DFT results

Compound  Space group  System  Functional  Remark  Result
MnAgZnIn  P4mm, tetragonal  -0.75% uniaxial strain parallel to [110]  AM05  doubtful  electron spin polarization in an energy window around EF -21.68 %
ordered Co2Si0.25Ge0.75  Pm-3m, cubic  -  r²SCAN  doubtful  electron spin polarization in an energy window around EF -71.27 %; maximum site-projected spin moment 0.793 μ_B; E_mix (ref. Co2Si and Co2Ge, both Fm-3m) -7.888 meV per atom
CaZrCo2  P4/mmm  -  HSE  -  electron spin polarization in an energy window around EF -23.66 %; maximum site-projected spin moment 1.742 μ_B
BaIrPdO6  P312  -0.8% biaxial strain in the (0001) plane  GGA-PBEsol  -  electron spin polarization in an energy window around EF 3.78 %; maximum site-projected spin moment 1.021 μ_B; strain energy Es 0.939 meV per atom; avg. in-plane stress (+ = tension) -1.521 GPa
FePdPt2  P4/mmm, tetragonal  uniaxial strain ∥ [110]: +1.5%, transverse dimensions constant  HSE  doubtful  electron spin polarization in an energy window around EF -35.59 %
Sc3CoIn2  P4/mmm, tetragonal  -2.4% biaxial strain parallel to (110)  r²SCAN  -  electron spin polarization in an energy window around EF 6.89 %; maximum site-projected spin moment 1.542 μ_B; avg. in-plane stress (+ = tension) -4.548 GPa
ScCo4Au  F-43m, cubic  -  r²SCAN  -  electron spin polarization in an energy window around EF -67.01 %; maximum site-projected spin moment 1.855 μ_B
Pt6AuMn  Fm-3m, cubic  -  GGA-PBEsol  not the ground state  electron spin polarization in an energy window around EF -7.27 %; G_Hill 77.22 GPa; modulus of elasticity (Hill average) 209.8 GPa; c11 317.5 GPa; c12 211.5 GPa; c44 99.39 GPa